{"formula": "TiV2MoO6", "sg": "R3", "xc": "MS-PBEl", "remark": "doubtful", "net magnetization [μB per atom]": 0.20}